Calculated properties

According to PET-OMat-S (machine-learned potential), MoTiGaC in P-3m1 has a ΔH$_{f}$ of -0.49 eV atom⁻¹. At the SOGGA level, MgV$_{2}$S$_{4}$ in Pnnm shows a ΔH$_{f}$ of -1.18 eV atom⁻¹. According to DFT-r2SCAN, Pd$_{3}$Ag$_{2}$Sn in Cmmm has a ΔH$_{f}$ of -0.29 eV atom⁻¹. According to vdW-DF2, C$_{16}$H$_{22}$Br$_{6}$F$_{2}$As$_{2}$Sn in P-1 has a ΔH$_{f}$ of -0.32 eV atom⁻¹. At the DFT-r2SCAN level, BeHg$_{3}$Te$_{4}$ in I-42m shows a ΔH$_{f}$ of -0.25 eV atom⁻¹. At the DFT-r2SCAN level, AuAgCo6In4 in P3m1 shows a ΔH$_{f}$ of 0.18 eV atom⁻¹. According to BEEF-vdW, LuNi$_{3}$Si$_{2}$ in P6/mmm has a ΔH$_{f}$ of -0.67 eV atom⁻¹. At the DFT-HSE06 level, Cs$_{3}$FeO$_{4}$ in I4/mmm shows a ΔH$_{f}$ of -1.17 eV atom⁻¹.